Calculated properties

Gd3CuO6 (1-10) (No. 2), O termination above O and O, from the bulk band edges by DFT-r2SCAN => ionization potential 6.02 eV
Zn3InGaO6 (R3m), O vacancy, site 3a at 0 0 0.35, in the growth that favours it most by r2SCAN with HSE06 band edges => ΔEf(q = +2) with the Fermi energy at the VBM -3.23 eV